crystal	space group	case	theory	remark	energy of formation [eV]
Ga<sub>4</sub>N<sub>3</sub>As	Pm	neutral missing N atom (v<sub>N</sub>) (site 3 of 3), 32-atom cell, from the pure elements	hybrid DFT (HSE06)	doubtful: it includes the strain energy of another functional's geometry	1.93
TiNiAl<sub>2</sub>	P3m1	neutral Ni-on-Al antisite defect (Ni<sub>Al</sub>) (12-fold site), 36-atom cell, from the pure elements	hybrid DFT (HSE06)	doubtful: it includes the strain energy of another functional's geometry	-0.73